formula, space group, system, method, remark, result
WZrPdSe6, -, free-standing 2D crystal, HSE06 hybrid DFT, -, electronic density of states near the Fermi level (within about 0.4 eV) 0.162 states/eV per atom
NiCuSn2, P-3m1, "Al substituting for Sn, 1 in 18", r2SCAN+SOC, -, electronic density of states near the Fermi level (within about 0.4 eV) 0.388 states/eV per atom
WTi7C6N2, Pm, "Pb on the Ti site (site 1 of 7), sublattice concentration 1/14", GGA-PBEsol, -, electronic density of states near the Fermi level (within about 0.4 eV) 0.307 states/eV per atom
PdPt6Mo, P4/mmm, -, r2SCAN meta-GGA, -, electronic density of states near the Fermi level (within about 0.4 eV) 0.928 states/eV per atom
hcp Au, -, "substitutional Zn, sublattice concentration 1/36", WC, -, electronic density of states near the Fermi level (within about 0.4 eV) 0.308 states/eV per atom
AlNiMoTa, F-43m, "Re on the Mo site, Re doping level: 25%", AM05, "doubtful: the average over energy may be far from the value at the Fermi level itself, and can even change the other way", electronic density of states near the Fermi level (within about 0.4 eV) 0.628 states/eV per atom
Mo3VS6Se2, Cm, "neutral Se vacancy (site 2 of 2), 24-atom cell", r2SCAN+D3(BJ), -, electronic density of states near the Fermi level (within about 0.4 eV) 0.333 states/eV per atom
Ni3Pd2Ru3Ge8, Pm, "neutral native Ru interstitial, 32-atom supercell", DFT-LDA, -, electronic density of states near the Fermi level (within about 0.4 eV) 0.399 states/eV per atom
PtCa2Ge3, P6/mmm, "Si on the Ge site, sublattice concentration 1/12", GGA-PBEsol, -, electronic density of states near the Fermi level (within about 0.4 eV) 0.261 states/eV per atom
SnRh7, Fm-3m, "Ge on the Sn site, sublattice concentration 1/4", r2SCAN+SOC, -, electronic density of states near the Fermi level (within about 0.4 eV) 1.034 states/eV per atom
Sc8Te, P-62m, -, r2SCAN meta-GGA, -, electronic density of states near the Fermi level (within about 0.4 eV) 1.036 states/eV per atom
ZnNi9Sb2, P4/mmm, "Ga on the Zn site, sublattice concentration 1/4", r2SCAN+rVV10, -, electronic density of states near the Fermi level (within about 0.4 eV) 0.601 states/eV per atom; DOS spin polarization near EF -16.30 %; net spin magnetisation per cell 3.053 Bohr magnetons; largest single-site spin moment (m_max) 0.418 Bohr magnetons
NiPtCoSi3, R3m, "neutral Pt vacancy, 24-atom supercell", mBEEF, -, electronic density of states near the Fermi level (within about 0.4 eV) 0.477 states/eV per atom
ZrHfSeTe3, Cm, "Sb on the Te site (site 2 of 3), sublattice concentration 1/18", rVV10, -, electronic density of states near the Fermi level (within about 0.4 eV) 0.269 states/eV per atom
BaCa2La3Ge3Sn3, C2, -, HSE03, -, electronic density of states near the Fermi level (within about 0.4 eV) 0.568 states/eV per atom
ZrHfCSb, P6_3mc, "neutral Sb on the Hf site, 32-atom supercell", r2SCAN meta-GGA, -, electronic density of states near the Fermi level (within about 0.4 eV) 0.459 states/eV per atom
Pd5PtY2, Pbam, "neutral Pt on the Y site, 32-atom supercell", HSE06 hybrid DFT, -, electronic density of states near the Fermi level (within about 0.4 eV) 0.397 states/eV per atom
TiTa2C2Si, I4mm, "neutral Ta vacancy (5-fold site), 30-atom supercell", SCAN+rVV10, -, electronic density of states near the Fermi level (within about 0.4 eV) 0.354 states/eV per atom
fcc Fe, Fm-3m, "Zn substituting for Fe, 1 in 27", HSE06 hybrid DFT, -, electronic density of states near the Fermi level (within about 0.4 eV) 0.547 states/eV per atom; DOS spin polarization near EF -54.84 %; net spin magnetisation per cell 76.95 Bohr magnetons; largest single-site spin moment (m_max) 3.114 Bohr magnetons
PdPt2Y, P4/mmm, -, HSE06 hybrid DFT, -, electronic density of states near the Fermi level (within about 0.4 eV) 0.469 states/eV per atom
BaLa3Ag4, P4/mmm, "Mg substituting for Ag, 1 in 16", HSE06 hybrid DFT, -, electronic density of states near the Fermi level (within about 0.4 eV) 0.742 states/eV per atom
Mn3Ge, P6_3/mmc, "In on the Ge site, In doping level: 25%", r2SCAN meta-GGA, -, electronic density of states near the Fermi level (within about 0.4 eV) 0.750 states/eV per atom; DOS spin polarization near EF -42.89 %; net spin magnetisation per cell 43.52 Bohr magnetons; largest single-site spin moment (m_max) 3.730 Bohr magnetons
PdIr3La2Si4, P-4m2, -, r2SCAN meta-GGA, -, electronic density of states near the Fermi level (within about 0.4 eV) 0.565 states/eV per atom
AlPt6Mg5, Immm, "neutral Pt on the Mg site (site 2 of 3), 24-atom supercell", HSE12, -, electronic density of states near the Fermi level (within about 0.4 eV) 0.179 states/eV per atom